Calculated properties

Crystal	Symmetry	Case	Functional	Remark	Specific surface energy [J/m^2]
CsLuS2	No. 166	(11-20) surface, slab thickness = 8.1 Å	PBEsol	doubtful: it includes the strain energy of another functional's geometry	0.58
ordered Sc0.8In0.2N	No. 139	(110) surface, slab thickness = 6.8 Å	PET-OMat-S (machine-learned potential)	-	1.03
vacancy-ordered double perovskite cesium hexachlorotungstate(IV)	-	(110) surface, slab thickness = 7.2 Å	r2SCAN	-	0.13
chernovite-(Y) (yttrium arsenate)	-	(110) surface, slab thickness = 7.5 Å	SevenNet-l3i5 (machine-learned potential)	-	0.78
ZrNbCN	No. 156	(11-20) surface, slab thickness = 9.4 Å	PET-OMAD-S (machine-learned potential)	-	3.04
Ge2SiC	No. 160	(11-20) surface, slab thickness = 8.8 Å	PBE	doubtful: it includes the strain energy of another functional's geometry	0.78
CSi2	No. 164	(10-10) surface, slab thickness = 5.5 Å	rev-vdW-DF2	doubtful: it includes the strain energy of another functional's geometry	1.53
2H-zinc sulfide	-	(10-10) surface, slab thickness = 16.2 Å	SevenNet-0 (machine-learned potential)	-	0.44